First-principles data

Within PBEsol+DMFT, V3SSe5 (Cm) is found to have a calculated band gap of 0.00 eV.

Within PBEsol+SOC, WIrCoCu (F-43m) (remark: doubtful) is found to have a magnetic moment of 0.26 Bohr magnetons per atom.

Within PBE0, Mg5S3Se2 (Immm) is found to have a calculated direct band gap of 3.603 eV.

Pb5SSeTe3 (R3m) was studied in LDA (remark: doubtful: it includes the strain energy of another functional's geometry), where its ΔHf equals -0.19 eV/atom.